DFT results

Zr2N2O (Immm), vanadium substitutional on Zr, under +3% of biaxial strain in the (100) plane (on the ordered crystal's own axes), 10% V | PBEsol | M_tot per cell 1 μ_B | maximum atom-resolved spin moment 0.852 μ_B